Calculated properties

| Formula | System | Theory | Remark | Result |
|---|---|---|---|---|
| V_O complex with 2 N replacing 2 neighboring O, near the a-SiO$_{2}$/a-InGaZnO$_{4}$ interface | 0.8 Å into the amorphous InGaZnO4 from interface 1 | HISS | one site in one model; shallow levels aren't counted; involves a charge at which two N have bonded as N2 or its anion; includes a wider rearrangement of the stack; its depth differs with its charge | energetically favored charge state with the Fermi level at the top of the valence band of amorphous InGaZnO$_{4}$ 6 e |
| nitrogen substituting for oxygen near the interface of amorphous Al$_{2}$O$_{3}$ on amorphous InGaZnO$_{4}$ | 6.6 Å into the amorphous InGaZnO4 from interface 2, at a site bonded to 2 Ga + 1 In + 1 Zn | r2SCAN meta-GGA | one site in one model; shallow levels aren't counted; includes a wider rearrangement of the stack; a more oxidized form may be more stable | energetically favored charge state with the Fermi level at the top of the valence band of amorphous InGaZnO$_{4}$ 5 e; thermodynamically stable charge state for E$_{F}$ at the a-InGaZnO$_{4}$ CBM -1 e |